Calculated properties

| Crystal | Space group | Case | Functional | Calculated band gap Eg [eV] |
|---|---|---|---|---|
| AuCu2GaSe4 | I-42m, no. 121 | biaxially strained by +2% in the (100) plane | HSE06 | 0.00 |
| Y4PSb3 | Cmmm | - | PBEsol | 0.00 |
| C2H9N4Te4P | Cc, no. 9 | - | HISS | 1.93 |
| ordered Mg0.25Hg0.75Se0.25Te0.75 | R3m, no. 160 | - | HSE06 | 0.45 |